harmonic transition-state theory on optB88-vdW//rev-vdW-DF2 run on SiF4* → SiF3* + F* on the Si-terminated TaSi2(10-12) surface (remark: the same calculation in rev-vdW-DF2 missed its lab check on barriers) finished: lg(k_fwd/s⁻¹) at 200 °C = 5.1, lg(k_fwd/s⁻¹) at 300 °C = 6.2, lg(k_fwd/s⁻¹) at 400 °C = 7.0, log10(k_rev/s⁻¹) at 300 °C, per site at unit coverages = 4.2, common logarithm of the reaction probability per molecule striking the surface from the gas at 300 °C = -6.3
a collision-limit estimate on ωB97M-V//PBE0-D3(BJ) run on gas-phase reaction Si(allyl)(OMe)3 → Si(OMe)3 + allyl (remark: not checked against measurements) finished: upper bound on log10(k∞/s⁻¹) at 200 °C = -18.8, upper bound on log10(k∞/s⁻¹) at 300 °C = -12.1, upper bound on log10(k∞/s⁻¹) at 400 °C = -7.4